{"compound": "amorphous InGaZnO₄ surface carrying 6.9 × 10¹⁴ OH/cm²", "system": "gain peak (mostly the O-H stretch of weakly hydrogen-bonded OH bonded to Ga and In) in the infrared difference spectrum (after less before, reacting groups only, field normal to the surface, 20 cm-1 line width) of the step O-H* + SiH3(NiPr2) → O-SiH3* + HNiPr2, lateral cell size 1.2 nm²", "method": "r2SCAN+rVV10", "remark": "not checked against measurements; one small patch, and a learned potential made the glass; the product may have lower forms", "increase in infrared intensity per cell (equivalent single line of the same height) [km/mol]": 44}
{"compound": "bare ruthenium (0001) substrate", "system": "gain peak (mostly the N-C stretch of CH3 bonded to N) in the infrared difference spectrum (after less before, reacting groups only, field normal to the surface, 20 cm-1 line width) of the step NMe2* → MeN=CH2* + H* (earlier: NMe2 is adsorbed alone), lateral cell size 1.0 nm²", "method": "r2SCAN+rVV10", "remark": "not checked against measurements; the product may have lower forms", "increase in infrared intensity per cell (equivalent single line of the same height) [km/mol]": 5.6}
{"compound": "Si₀.₂₅Ge₀.₇₅(001) slab with 2×1 reconstruction and H passivation of the remaining surface sites", "system": "gain peak (mostly the symmetric B-H stretch of BH2 bonded to two Si) in the infrared difference spectrum (after less before, reacting groups only, field normal to the surface, 20 cm-1 line width) of the step B2H6(g) → BH3* + BH3(g) (at the two atoms of one dimer (bare Si and bare Si)), lateral cell size 2.5 nm²", "method": "r2SCAN+rVV10", "remark": "not checked against measurements; the product may have lower forms", "increase in infrared intensity per cell (equivalent single line of the same height) [km/mol]": 23}
{"compound": "α-cristobalite SiO₂(101) surface with 4.9 single silanol groups per nm²", "system": "gain peak (mostly the umbrella of CH3 bonded to Al) in the infrared difference spectrum (after less before, reacting groups only, field normal to the surface, 20 cm-1 line width) of the step O-SiMe3* + Al2Me6 → O-Al2Me5* + SiMe4 (earlier: SiMe3(NMe2) binds at O-H and loses NMe2 as HNMe2), lateral cell size 1.6 nm²", "method": "r2SCAN+rVV10", "remark": "not checked against measurements; the product may have lower forms", "increase in infrared intensity per cell (equivalent single line of the same height) [km/mol]": 28}
{"compound": "Si(111) slab bearing a single chemisorbed OH on every top-layer atom", "system": "gain peak (mostly the O-H stretch of hydrogen-bonded OH bonded to Si) in the infrared difference spectrum (after less before, reacting groups only, field normal to the surface, 20 cm-1 line width) of the step O-H* + HfCl4 → O-HfCl3* + HCl, lateral cell size 1.2 nm²", "method": "r2SCAN+rVV10", "remark": "not checked against measurements; an idealized termination; the product may have lower forms", "increase in infrared intensity per cell (equivalent single line of the same height) [km/mol]": 100}
{"compound": "amorphous HfO2 with 6.7 OH per nm²", "system": "gain peak (mostly the O-H stretch of hydrogen-bonded OH bonded to two Hf; the lower in wavenumber of 2 such) in the infrared difference spectrum (after less before, reacting groups only, field normal to the surface, 20 cm-1 line width) of the step O-HfCl3* + H2O → O-HfCl2(OH)* + HCl (earlier: HfCl4 binds at O-H and loses Cl as HCl), 1.2 nm² cell", "method": "r2SCAN+rVV10", "remark": "not checked against measurements; one small patch, and a learned potential made the glass; the product may have lower forms", "increase in infrared intensity per cell (equivalent single line of the same height) [km/mol]": 290}
{"compound": "bare (010) surface of β-Ga₂O₃", "system": "gain peak (mostly the symmetric C-H stretch of CH3 bonded to N) in the infrared difference spectrum (after less before, reacting groups only, field normal to the surface, 20 cm-1 line width) of the step SiMe3(NMe2) → SiMe3* + NMe2*, lateral cell size 1.4 nm²", "method": "r2SCAN+rVV10", "remark": "not checked against measurements; the product may have lower forms", "increase in infrared intensity per cell (equivalent single line of the same height) [km/mol]": 51}
{"compound": "ZB ZnS(110) at a coverage of 1 H₂S per top-layer Zn (2/3 as H₂S*, 1/3 as SH* + H*)", "system": "gain peak (mostly the S-H stretch of hydrogen-bonded SH2 bonded to Zn) in the infrared difference spectrum (after less before, reacting groups only, field normal to the surface, 20 cm-1 line width) of the step S-H* + HfCl4 → S-HfCl3* + HCl, lateral cell size 1.2 nm²", "method": "r2SCAN+rVV10", "remark": "not checked against measurements; the product may have lower forms", "increase in infrared intensity per cell (equivalent single line of the same height) [km/mol]": 31}
{"compound": "β-Si₃N₄(0001) with 6.0 NH₂/nm² and 6.0 NH/nm²", "system": "gain peak (mostly the bend of NH bonded to Ru and Si) in the infrared difference spectrum (after less before, reacting groups only, field normal to the surface, 20 cm-1 line width) of the step N-H* + RuCp2 → N-Ru(C5H5)* + CpH, lateral cell size 1.5 nm²", "method": "r2SCAN+rVV10", "remark": "not checked against measurements; the product may have lower forms", "increase in infrared intensity per cell (equivalent single line of the same height) [km/mol]": 40}
{"compound": "bare Ta(110)", "system": "gain peak (mostly the C-H stretch of CH bonded to two C and Ru) in the infrared difference spectrum (after less before, reacting groups only, field normal to the surface, 20 cm-1 line width) of the step RuCp2 → Ru(C5H5)* + C5H5*, 1.2 nm² cell", "method": "r2SCAN+rVV10", "remark": "not checked against measurements; the product may have lower forms", "increase in infrared intensity per cell (equivalent single line of the same height) [km/mol]": 2.0}
{"compound": "Si₀.₅Ge₀.₅(100), with OH on each dimer's Si and H on its Ge, on alternate sides of the row", "system": "gain peak (mostly the antisymmetric deformation of CH3 bonded to Si) in the infrared difference spectrum (after less before, reacting groups only, field normal to the surface, 20 cm-1 line width) of the step O-H* + SiMe3(NMe2) → O-SiMe3* + HNMe2, lateral cell size 1.2 nm²", "method": "r2SCAN+rVV10", "remark": "not checked against measurements; one random arrangement of the alloy; the product may have lower forms", "increase in infrared intensity per cell (equivalent single line of the same height) [km/mol]": 8.9}